Computed values

Within r2SCAN, F at the coincidence interface of Rh(111) with Ti-terminated TiN(111) (one solute atom per 1.00 nm², matched at 16:13 surface cells, rotated by 13.9°, TiN strained by -0.4% and -0.4%) (remark: this method missed its lab check; an idealized interface, with no sites tried inside the TiN; the conductor would break within itself first) is found to have a change in Griffith work of interfacial separation per solute atom (Rice-Wang, negative if embrittling), solute on the rhodium fracture surface of -1.46 eV and a change in work of separation per area for cleavage that leaves the solute on rhodium of -0.23 J/m^2.
Tetrakis(dimethylamido)hafnium adsorbed on a full inhibitor layer of ethanol (bound by EtOH → C2H5O* + ½ H2; 6.7 per nm²) on bare TiN(100) (1.78 nm² cell) was studied in rev-vdW-DF2//r2SCAN+rVV10 (remark: not checked against measurements), where its non-dissociative adsorption energy (negative if bound) equals -0.49 eV.
wurtzite AlN with B on 25% of the cation sites, with the dopants filling adjacent basal planes in turn (stress-free, Al36B12N48 cell) was studied in r2SCAN (remark: the same calculation in r2SCAN+rVV10 missed its lab check), where its high-frequency dielectric constant perpendicular to the c axis equals 4.24 and its electronic dielectric constant along [0001] equals 4.33.
Within HISS + transition-state theory with a kT/h prefactor, a Ga dangling bond (backed by two As and one O) near the interface of Al2O3 on cation-terminated In0.5Ga0.5As(001) (0.5 Å into the In0.5Ga0.5As from interface 1, the upper cation-terminated (001) face of In0.5Ga0.5As against Al2O3, total charge 0, reaction: Ga• + H2O → Ga-OH + H) (remark: one path at one site in one model; the dangling bond's spin starts on another atom; the released atom ends up bonded, not free; the reactants have a lower arrangement; not checked against measurements) is found to have a lg(k_f/s⁻¹), ZPE-corrected, at 125 °C of 1.4 and a lg(k_f/s⁻¹), ZPE-corrected, at 400 °C of 6.3.
Within DD-PBE0, interstitial H in amorphous In-Ga oxide (In:Ga = 1:5) (remark: a learned potential made the glass; not checked against measurements; leaves out levels buried in the valence band; some of its traps are shallow in r2SCAN, and may ionise in a larger cell) is found to have a standard deviation over sites of the filled Kohn-Sham defect level (charge -1, as a hydroxyl beside two trapped electrons) of 0.37 eV.
Within PBE0-D3(BJ)/SMD//B3LYP-D4, aqueous-phase scission of the silicon–germanium bond in SiH3-GeH3 (a molecular model for SiGe) by the F⁻ ion (3 added explicit waters, c(etchant) = 1 mol/L, along the associative path) (remark: this method missed its lab check) is found to have a G_rel of the product complex (25 °C, reference: infinitely separated reactants) of -6.8 kJ/mol.
the formation of [Ca(H2PO4)(H2O)7]⁺ from [Ca(H2O)8]²⁺ and H2PO4⁻ with release of H2O in aqueous solution (ligand, in any protonation state: phosphate) was studied in r2SCAN-D4/SMD//B3LYP-D4 with 12 explicit outer waters (remark: the same calculation in ωB97M-V/SMD missed its lab check; the method's mean absolute error on like measurements is 1.9 log units), where its log K for binding at 25 °C equals -0.3.
Within r2SCAN, the 180° domain wall on (100) in polar orthorhombic (Pca21) ZrO2 (with the tetragonal pattern reversed and the polar layers in register) (remark: not checked against measurements) is found to have a domain-wall energy of 256.4 mJ/m², a barrier for the whole domain wall to move one step, with oxygen crossing the cation plane of 22.0 mJ/m² and a wall polarization change ΔP, with oxygen crossing the cation layer of 135.9 μC cm⁻².
Within scalar-relativistic MP2, a pair of neutral Mg and Cd atoms in vacuum (energies in the center-of-mass system, classical scattering by the repulsive branch of the lowest state identified) (remark: not checked against measurements) is found to have a cross section for momentum transfer at an energy of 100 eV of 3.70 Å², a cross section for momentum transfer at an energy of 300 eV of 2.22 Å², a cross section for momentum transfer at an energy of 1000 eV of 1.09 Å² and a cross section for momentum transfer at an energy of 3000 eV of 0.518 Å².
the gas-phase reaction SiF4 + H2S → SiF3(SH) + HF was studied in transition-state theory on CCSD(T)//PBE0-D3(BJ) (remark: not checked against measurements; the barrier from the reactants' complex may be much higher), where its log10 of the effective first-order rate constant in s⁻¹ for 100 Pa of coreactant at 200 °C equals -17.5, its log10 of the effective first-order rate constant in s⁻¹ for 100 Pa of coreactant at 300 °C equals -13.9 and its log10 of the effective first-order rate constant in s⁻¹ for 100 Pa of coreactant at 400 °C equals -11.3.
An In atom (bonded to 5 O at 2.08 to 2.18 Å) in amorphous In-Ga oxide (In:Ga = 3:1) (defect-free, quenched sample 4) was studied in LAK on r2SCAN geometries (remark: such values missed their lab check, which had only other elements; a learned potential made the glass), where its QCC C_Q for In-115 equals 181 MHz.
Rh on Al's site in alpha-Al2O3 [R-3c] (in the growth that favours it most, with chemical potentials relative to the elements of 0 eV for Rh and -5.93 eV for Al) was studied in r2SCAN with HSE06 band edges (remark: a lower state may be missing; the defect may not keep this charge in a larger cell; an unsure finite-size correction; not checked against measurements), where its defect formation energy ΔH_D,q (q = +4, E_F = E_V) equals -1.43 eV.
the gas-phase dissociation MgCl(OtBu)⁻ → MgCl⁻ + OtBu was studied in ωB97M-V//ωB97X-D3(BJ) (remark: not checked against measurements), where its dissociation energy D_0 equals 3.18 eV.
An F atom (bonded to Ta of the surface; one of 3 alike) of reacted ClF3 (split into Cl (on Ta) and 3 × F (on Ta)) on uncovered, distorted (100) face of TaN in its cubic phase (θ = 0.65 nm⁻²) was studied in r2SCAN ΔSCF on r2SCAN+rVV10 geometries (remark: not checked against measurements; the thin slab distorts; the surface is metastable, as it has a lower form; the slab is probably too thin, so it may be 0.4 eV off; other products may be lower), where its F 1s XPS chemical shift (work function of the adsorbate-free surface added) from the average of the chemically distinct F atoms bonded to Cl in gas-phase ClF3 equals -5.63 eV, its initial-state part of the F 1s shift (relative to F bonded to Cl in gaseous ClF3, the mean over its unlike such atoms, after adding the adsorbate-free surface's work function) equals -3.13 eV and its final-state (screening) part of the F 1s shift (relative to F bonded to Cl in gaseous ClF3, the mean over its unlike such atoms, after adding the adsorbate-free surface's work function) equals -2.50 eV.
Within r2SCAN, Ga on Si's site next to interstitial C in 4H-SiC [P63mc] (4H polytype, charge -1, Cs symmetry, atom: the defect's C, with 1 C, 2 Si and 1 Ga as neighbours) is found to have a largest eigenvalue of the on-site force-constant matrix (all other atoms held fixed) of 65.0 eV/Å², a self-force constant along the middle principal axis with the rest of the lattice frozen of 21.2 eV/Å² and a self-force constant along the softest principal axis with the rest of the lattice frozen of 12.4 eV/Å².
A Ga atom (bonded to 4 O; 2.59 Å from the defect) at interstitial H (charge -1; as H on metal; nearest metals Ga at 1.6 Å, Ga at 1.9 Å, Ga at 2.6 Å, Zn at 2.7 Å and Zn at 3.2 Å) in amorphous Ga-Zn-O with Ga:Zn = 2:1 was studied in r2SCAN (remark: not checked against measurements; a learned potential made the glass; usually not the lowest form at this charge; without the cell's charged background, about 0.2 eV higher per unit of positive charge; with the core hole its sign may differ), where its initial-state ΔBE(Ga 1s) vs. the Ga mean in the defect-free film equals -0.18 eV and its initial-state Ga 1s core-level shift (CLS) from the same atom's binding energy in the pristine structure equals 0.02 eV.
Within r2SCAN, an O atom (bonded to 2 In, 1 Ga and 1 Zn at 1.86 to 2.40 Å) in amorphous InGaZnO4 with a low mass density of 5.53 g cm⁻³ (defect-free, melt-quenched sample 4) (remark: such values missed their lab check; a learned potential made the glass; the sign means little, as η is near 1) is found to have a C_Q(¹⁷O) of -1.78 MHz and an EFG asymmetry parameter η of 0.97.
Within r2SCAN, an O atom (bonded to 1 Ga and 2 Zn; 3.94 Å from the defect) at an O vacancy holding one H (charge +1; as H on metal; the missing O was bonded to 1 Ga and 2 Zn; nearest metals Ga at 1.9 Å, Zn at 2.0 Å, Zn at 2.6 Å, Zn at 2.8 Å and Zn at 2.9 Å) in amorphous Ga-Zn-O with Ga:Zn = 1:5 (remark: such values missed their lab check; a learned potential made the glass; includes a lasting rearrangement of the glass) is found to have a C_Q(¹⁷O) of 4.83 MHz and an EFG asymmetry parameter η of 0.37.
Within ωB97M-V/SMD//B3LYP-D4 with no outer waters, the formation of [CeF3(H2O)3] from [CeF2(H2O)6]⁺ and F⁻ in aqueous solution with release of 3 H2O (remark: this method missed its lab check; the method's mean absolute error on like measurements is 8.1 log units) is found to have a log K for binding at 25 °C of 13.3 and a standard Gibbs free energy change for the reaction at 25 °C of -76.2 kJ/mol.
Within r2SCAN+rVV10, HCl adsorbed on the fluorinated m-HfO2(-111) surface with a surface F density of 18.3 nm⁻² (coverage 0.76 × 10¹⁴ cm⁻², molecular state) (remark: the surface is metastable, as it has a lower form; a bond of the surface opens) is found to have a distortion energy of the surface on adsorption of 0.28 eV, an E_def(adsorbate) of 0.01 eV, an adsorbate-surface interaction energy E_int at the adsorbed geometry of -0.69 eV, an E_c^nl contribution to E_ads of -0.17 eV, an adsorption-induced change in zero-point energy of 0.06 eV and a highest normal-mode wavenumber of the adsorbate in the harmonic approximation of 2673 cm^-1.
Within HSE06, a Ge dangling bond (backed by three Ge) with added F near the interface of HfO2 on Ge(001) (0.4 Å into the Ge from interface 1, the upper (001) face of Ge against HfO2) (remark: one site in one model) is found to have a total spin moment in charge state 0 of 0.00 Bohr magnetons, a shortest bond length of the F atom, to Ge, charge state 0 of 1.784 Å and an IAO partial charge on F (charge state 0) of -0.54 e.
Within r2SCAN+rVV10, Cl2 on a Ge(100)-(2×1) slab whose dimer atoms each carry one H (coverage 0.78 × 10¹⁴ cm⁻², molecular state) (remark: at best metastable, as a reacted form is lower in r2SCAN+rVV10) is found to have an adsorbate net charge from Bader analysis of -0.19 e and a shift in the local vacuum level above the surface upon adsorption of 0.33 eV.
Within r2SCAN, an O atom (bonded to 1 In and 3 Zn; 3.71 Å from the defect) at an O vacancy (charge 0; the missing O was bonded to 2 In and 2 Zn; nearest metals In at 1.4 Å, Zn at 2.1 Å, In at 2.7 Å, Zn at 3.2 Å and Zn at 3.3 Å) in amorphous In-Zn oxide (In:Zn = 1:3) (remark: not checked against measurements; a learned potential made the glass; includes a lasting rearrangement of the glass; with the core hole its sign may differ) is found to have an initial-state ΔBE(O 1s) vs. the O mean in the defect-free film of 0.29 eV and an initial-state O 1s core-level shift (CLS) from the same atom's binding energy in the pristine structure of 0.23 eV.
Within r2SCAN, a Ga atom (with a share of the trapped electrons; neighbours O at 1.88, 1.92 and 2.00 Å; nearest metal Ga at 2.41 Å; 2.68 Å from the defect) at interstitial H (charge -1; as a hydroxyl; nearest metals Ga at 2.4 Å, Ga at 2.5 Å, Zn at 2.5 Å, Ga at 2.7 Å and Ga at 2.9 Å) in amorphous Ga-Zn-O with Ga:Zn = 1:1 (remark: not checked against measurements; a learned potential made the glass; metals trap two of the electrons, and in HSE06 such forms are almost never as stable as charge +1; includes a lasting rearrangement of the glass; without the cell's charged background, about 0.2 eV higher per unit of positive charge; with the core hole its sign may differ) is found to have an initial-state ΔBE(Ga 1s) vs. the Ga mean in the defect-free film of 0.11 eV and an initial-state Ga 1s core-level shift (CLS) from the same atom's binding energy in the pristine structure of 0.32 eV.
the gas-phase EI fragmentation pathway Cr(CO)3 + e⁻ → [Cr(CO)2]⁺ + CO + 2e⁻ was studied in ωB97M-V//ωB97X-D3(BJ) (remark: not checked against measurements; a ground state's spin is unsure), where its thermochemical reaction threshold ΔE(0 K) equals 6.43 eV.
Within ωB97M-V//ωB97X-D3(BJ), gaseous GeH3(SiMe3) (name: (trimethylsilyl)germane) is found to have a cation relaxation energy (E_relaxed − E_neutral geometry) of -0.93 eV.
W incorporated on the Al sublattice (WAl) in wurtzite aluminum nitride [P63mc] (defects of charge +3 at 1×10²⁰ cm⁻³, no scattering by free electrons or holes, mean over crystal directions) was studied in HSE06 (partly with r2SCAN force constants) + T-matrix and Boltzmann transport (remark: the same calculation in r2SCAN missed its lab check on dopants that give free carriers; the defect's scattering is probably a little low), where its lattice thermal conductivity (T = 300 K, boundary mean free path Λ_b = 20 nm) equals 23.9 W/m-K, its lattice thermal conductivity (T = 300 K, boundary mean free path Λ_b = 100 nm) equals 41.5 W/m-K and its lattice thermal conductivity (T = 300 K, boundary mean free path Λ_b = 1000 nm) equals 57.0 W/m-K.
Within B2GP-PLYP-D3(BJ)//ωB97X-D3(BJ), the dissociation of MnCl(CO) into Mn(CO) and Cl in the gas phase (remark: not checked against measurements; spin-contaminated; a ligand is only loosely held, with no true bond) is found to have a bond dissociation energy (BDE) at 0 K of 3.70 eV.
the reaction Rh(CH2CHCH2)(CO)* → Rh(CO)* + CH2CHCH2* on Si-terminated MnP-type RhSi(011) (axes b < a < c) was studied in r2SCAN+rVV10//rev-vdW-DF2 (remark: the same calculation in rev-vdW-DF2 missed its lab check; only an estimate, as no saddle converged), where its E_a from the adsorbed reactant equals 0.55 eV.
the gas-phase dissociation NiCpF → NiCp + F was studied in PBE0-D3(BJ)//ωB97X-D3(BJ) (remark: not checked against measurements), where its bond dissociation energy (BDE) at 0 K equals 5.16 eV.
Within ωB97M-V/SMD//B3LYP-D4, the transition state of the second step of aqueous silicon–nitrogen bond cleavage by H3PO4 in the silicon nitride model compound Si(NH2)2(OH)–N(SiH3)2 (3 further explicit waters, etchant at 1 mol/L, associative path; at this point: H transfer) is found to have a Wiberg bond order (WBO) of the silicon–nitrogen bond to the leaving group of 0.56, a central Si atomic charge (IAO) of 1.75 e and a leaving-nitrogen IAO charge of -1.22 e.
Within B2GP-PLYP-D3(BJ)//ωB97X-D3(BJ), the gas-phase dissociative ionization e⁻ + InCpMe → InMe⁺ + Cp + 2 e⁻ (remark: not checked against measurements) is found to have a thermochemical reaction threshold ΔE(0 K) of 8.57 eV.